Computed values

Measurements on Si2W (I4/mmm) find a work function of 4.62 eV.
Q: What does WC give for the (100) surface of tetragonal Si2W (space group I4/mmm) (8.1 Å film)?
A: The work function is 5.02 eV.

Q: What does vdW-DF-cx give for a sheet of FeGa2S4?
A: The work function is 4.35 eV.

Q: What does GGA-PBEsol give for the (001) surface of PtPdTe4 (space group P21/c) (13.3 Å film)?
A: The work function is 4.60 eV.

Q: What does GGA-PBE give for the (100) surface of BiFeGaMn (space group Pmn21) (8.2 Å film)?
A: The work function is 4.21 eV.

Task: estimate the GGA-PBEsol result for a film, in (111) orientation, of Ir3Nb (about 9 Å thick, with Rh for the outermost Ir).
Answer: work function 5.01 eV

Q: What does PW91 give for the (110) surface of IrCo2Ni (space group Pmmm) (6.3 Å film) (remark: not the ground state)?
A: The work function is 4.87 eV.

Task: estimate the GGA-PBEsol result for the (110) surface of NiW (space group P4/mmm) (11.2 Å film).
Answer: work function 4.48 eV

Q: What does GGA-PBEsol give for the (100) surface of T′-phase CuLa2O4 (7.9 Å film)?
A: The work function is 4.62 eV.

Q: What does GGA-PBE give for a film, in (101) orientation, of Al2Cu (about 10 Å thick, with Ir for the outermost Cu)?
A: The work function is 4.53 eV.

Q: What does r²SCAN give for neutral antisite lead on the silicon sublattice in a sheet of C2Pb3Si (24-atom cell) (remark: doubtful)?
A: The work function is 4.22 eV.

Task: estimate the LDA result for a sheet of Fe2AsCl (space group P4mm) (3 layers) (remark: doubtful).
Answer: work function 5.35 eV

Q: What does LDA give for a film, in (100) orientation, of Ga3Zr (about 10 Å thick, with Al for the outermost Ga)?
A: The work function is 4.44 eV.

Q: What does r²SCAN give for the (100) surface of Nb3MoCN2 (space group I4mm) (8.7 Å film)?
A: The work function is 3.31 eV.

Task: estimate the GGA-PBEsol result for the (110) surface of TiW6 (space group C2/m) (4.3 Å film).
Answer: work function 4.55 eV

Task: estimate the r²SCAN result for the (110) surface of L10 AuPd (space group P4/mmm) (6.0 Å film).
Answer: work function 5.32 eV

Task: estimate the LDA result for the (11-20) surface of MnSb2Ti (space group P-3m1) (8.0 Å film).
Answer: work function 4.65 eV